DFT results

Crystal	Space group	Method	Remark	Result
Lu2AsBi	R-3m	HISS+SOC	-	volume 26 Å^3/atom
As1 Cs1 F6	R-3m	DFT (PBEsol)	doubtful	lattice parameter a 5.709 Å